{"formula": "RbBaBr3", "sg": "R3c", "xc": "DFT-r2SCAN", "optical dielectric constant calculated with r2SCAN": 2.59}
{"formula": "SrMg2As2", "sg": "P-3m1", "xc": "DFT-r2SCAN", "optical dielectric constant calculated with r2SCAN": 7.44}
{"formula": "TlAl₃(BO₃)₄", "sg": "R32, #155", "xc": "DFT-r2SCAN", "optical dielectric constant calculated with r2SCAN": 3.56}
{"formula": "Cs₂LiTaS₄", "sg": "Fddd, #70", "xc": "DFT-r2SCAN", "optical dielectric constant calculated with r2SCAN": 3.27}
{"formula": "SrH₂", "sg": "Fm-3m, #225", "xc": "DFT-r2SCAN", "optical dielectric constant calculated with r2SCAN": 3.36}
{"formula": "Y₃Al₄SbSe₁₂", "sg": "Pm, #6", "xc": "DFT-r2SCAN", "optical dielectric constant calculated with r2SCAN": 6.28}
{"formula": "BaGeF₆", "sg": "R-3m, #166", "xc": "DFT-r2SCAN", "optical dielectric constant calculated with r2SCAN": 2.25}
{"formula": "Ag2MgF4", "sg": "I4/mmm", "xc": "DFT-r2SCAN", "optical dielectric constant calculated with r2SCAN": 2.81}
{"formula": "Hg₂WTe₂O₈", "sg": "P-1, #2", "xc": "DFT-r2SCAN", "optical dielectric constant calculated with r2SCAN": 3.76}
{"formula": "BaTaNbO₆", "sg": "Pmc2₁, #26", "xc": "DFT-r2SCAN", "optical dielectric constant calculated with r2SCAN": 4.69}
{"formula": "TlBa₂Nb₃O₁₀", "sg": "P4/mmm, #123", "xc": "DFT-r2SCAN", "optical dielectric constant calculated with r2SCAN": 4.77}
{"formula": "Be3WN4", "sg": "I-42m", "xc": "DFT-r2SCAN", "optical dielectric constant calculated with r2SCAN": 5.92}
{"formula": "BaO", "sg": "P63/mmc", "xc": "DFT-r2SCAN", "optical dielectric constant calculated with r2SCAN": 3.44, "experiment": "BaO (rocksalt, Fm-3m): electronic permittivity 3.83"}
{"formula": "Tl₄BSe₂SCl", "sg": "Cm, #8", "xc": "DFT-r2SCAN", "optical dielectric constant calculated with r2SCAN": 6.40}
{"formula": "K3BP2", "sg": "Immm", "xc": "DFT-r2SCAN", "optical dielectric constant calculated with r2SCAN": 4.02}
{"formula": "BiScO₃", "sg": "R3c, #161", "xc": "DFT-r2SCAN", "optical dielectric constant calculated with r2SCAN": 5.44}
{"formula": "wurtzite BeS", "xc": "DFT-r2SCAN", "optical dielectric constant calculated with r2SCAN": 4.96}
{"formula": "MgIn₂Se₄", "sg": "I-4, #82", "xc": "DFT-r2SCAN", "optical dielectric constant calculated with r2SCAN": 5.98}
{"formula": "defect chalcopyrite CdGa₂Te₄", "xc": "DFT-r2SCAN", "optical dielectric constant calculated with r2SCAN": 8.70}
{"formula": "PbCd(CO₃)₂", "sg": "R-3, #148", "xc": "DFT-r2SCAN", "optical dielectric constant calculated with r2SCAN": 3.43}
{"formula": "Nb₂Se₉", "sg": "P-1, #2", "xc": "DFT-r2SCAN", "optical dielectric constant calculated with r2SCAN": 8.50}
{"formula": "RbCuO", "sg": "I4/mmm", "xc": "DFT-r2SCAN", "optical dielectric constant calculated with r2SCAN": 3.65}
{"formula": "CsNbWO₆", "sg": "Ima2, #46", "xc": "DFT-r2SCAN", "optical dielectric constant calculated with r2SCAN": 4.70}
{"formula": "antifluorite Rb2O", "sg": "Fm-3m", "xc": "DFT-r2SCAN", "optical dielectric constant calculated with r2SCAN": 3.25}